When an O atom (bonded to 1 In, 1 Ga and 1 Zn at 1.78 to 2.06 Å) in amorphous InGaZnO4 of low density (4.75 g/cm³) (defect-free, quenched sample 1) is calculated with HSE06 on r2SCAN geometries (remark: such values missed their lab check; a learned potential made the glass), the quadrupole coupling C_Q of ¹⁷O is 4.82 MHz.